DFT results

DFT (PBEsol) predicts that magnesium iron oxide (MgFe2O3) (Immm) has a net magnetization of 1.33 μ_B/atom. DFT-LDA predicts that intermetallic Hf2Co4AgAu (I4/mmm) has a net magnetization of 0.19 μ_B/atom.